Crystal & Case & Theory & Remark & Ti-Br separation at the saddle point (bond formed in the reaction) [Å] & Ti-Br interatomic distance at the saddle point, shorter of two bonds the reaction breaks [Å] & r‡(Ti-Br), longer of two cleaved bonds [Å] & Lower bound for the TS imaginary mode (magnitude) [cm⁻¹] \\
\hline
Ti(0001) with 0.8×10¹⁴ Br/cm² on its terrace & etch step *Ti + *Br → TiBr(g) (the Ti is an adatom, and takes Br from the terrace), 1.19 nm² cell & r2SCAN+rVV10 & r2SCAN+rVV10's magnetism here may be an artefact; the saddle may be that of another motion & 3.91 & 2.61 & 3.28 & 43 \\